Simulation summary

| Compound | Case | Method | Remark | ¹⁷O NMR quadrupolar coupling parameter C_Q [MHz] |
|---|---|---|---|---|
| low-density a-InGaZnO4 (ρ = 4.75 g/cm³) | O atom (bonded to 1 In, 1 Ga and 1 Zn; 3.28 Å from the defect) at an O vacancy (charge +2; the missing O was bonded to 1 In and 3 Zn; nearest metals In at 2.0 Å, Zn at 2.0 Å, Zn at 2.3 Å, Zn at 3.1 Å and Zn at 3.2 Å) | HSE06 on r2SCAN geometries | such values missed their lab check; a learned potential made the glass | 4.51 |